We ran TASK on r²SCAN geometries on Ge-substituted BP (F-43m, B-site dopant fraction 3.12%, dopant concentration 1.3×10²¹ cm⁻³) (neutral dopants arranged periodically, fixed undoped r2SCAN cell, without spin-orbit interaction) (remark: the same calculation in HSE06 missed its lab check) and found that its calculated band gap change of the undoped host at the same electron concentration in a jellium background is -0.019 eV, its m*_opt (undoped host + jellium, same electron concentration) is 0.386 m_e and its unscreened ω_p of the jellium-compensated pristine host at equal electron concentration is 2.19 eV.

We ran PBEsol on a single Ag adatom on Rh(111) under 3% of biaxial compression (remark: not checked against measurements) and found that its activation energy for adatom hopping along the easiest direction is 0.078 eV.

When a P-for-O substitution in monoclinic gallium(III) oxide (3-fold Ga-coordinated O site, mean distance 1.91 Å, total magnetic moment 1 μB for q = 0 and 0 μB for q = -1) is calculated with DD-r²SCAN (remark: one charge is never the lowest (negative U); the host also self-traps holes; such values missed their lab check), the PL band width W(0 K) for hole capture by the -1 state is 0.50 eV.

When an O atom (bonded to 1 In, 2 Ga and 1 Zn at 1.88 to 2.27 Å) in non-crystalline In–Ga–Zn oxide with [In]:[Ga]:[Zn] = 4:1:1 (quenched sample no. 7, free of defects) is calculated with LAK on r²SCAN geometries (remark: such values missed their lab check; a learned potential made the glass), the C_Q (e²qQ/h) of ¹⁷O is -3.00 MHz.

When the reaction H* + H* → H2(g) (recombinative desorption) at two top atoms that face each other across a trough (Ga-H and As-H) on otherwise clean GaAs(110) (1.35 nm² cell) is calculated with r²SCAN+rVV10, the Bader charge of the reacting Ga atom at the transition state is 0.78 e and the Bader charge of the reacting As atom at the transition state is -0.55 e.

When MoO2Br2 adsorbed on Mo(321) precovered with 6.3 Br per nm² (1.11 nm² cell) is calculated with RPBE//rev-vdW-DF2 (remark: the same calculation in rev-vdW-DF2 missed its lab check on clean surfaces; the layer rearranges into a higher form than its reference, and a lower one may exist), the surface binding energy of the adsorbate, E_b (negative if bound) is -0.83 eV.

We ran r2SCAN on Sc on Zr's site in monoclinic ZrO2 in P21/c (net spin 1 μB at charge 0 and 0 μB at charge -1) (remark: the same atoms are lower as another defect; depends on the cell's size) and found that its configuration coordinate displacement ΔQ for the 0/-1 transition is 0.53 amu^½ Å and its maximum displacement of any atom between the q = 0 and q = -1 geometries is 0.02 Å.

When a Ga atom (bonded to 4 O; 3.50 Å from the defect) at an O vacancy (charge +2; the missing O was bonded to 1 Ga and 2 Zn; nearest metals Ga at 2.2 Å, Zn at 2.4 Å, Zn at 2.6 Å, Ga at 3.2 Å and Ga at 3.5 Å) in non-crystalline In–Ga–Zn oxide with [In]:[Ga]:[Zn] = 1:4:1 is calculated with HSE06 on r²SCAN geometries (remark: such values missed their lab check; a learned potential made the glass; includes a lasting rearrangement of the glass), the C_Q(⁷¹Ga) is 11.0 MHz.